Computed values

According to r²SCAN, harmonic, bcc Fe [Im-3m] has a min. cell-doubling phonon freq. (r2SCAN, imaginary as negative) of 156 1/cm, a largest imaginary phonon frequency (r2SCAN, given as negative, 0 if none) of 0 1/cm, a r²SCAN maximum phonon frequency ω_max of 295 1/cm, a phonon DOS centroid (r2SCAN) of 213 1/cm, an upper edge divided by lower edge of the lowest-frequency gap in the r2SCAN phonon spectrum (set to 1 without a gap) of 1 and a DFT-r2SCAN zero point energy of 39.5 meV atom⁻¹.